## C at the (10-13)[1-210] symmetric tilt grain boundary in hcp Ru, 1.5 solute atoms per nm²
RPBE results
remark: the same calculation in r2SCAN missed its lab check
E_seg at the most stable site (reference: most stable site in bulk Ru, negative = bound): -1.19 eV